Computed values

the reaction RuCp2* → Ru(cyclo[CCHCHCHCH])(Cp)* + H* on Ru(0001) precovered with 3.8 NH per nm², 1.59 nm² cell; rev-vdW-DF2; stretched C-H bond length in the TS geometry (bond breaking): 1.52 Å; imaginary frequency of the transition state (magnitude, rigid slab): 797 cm⁻¹; Bader charge on the adsorbate in the transition state (net): -0.22 e; ΔZPE‡ (forward): -0.22 eV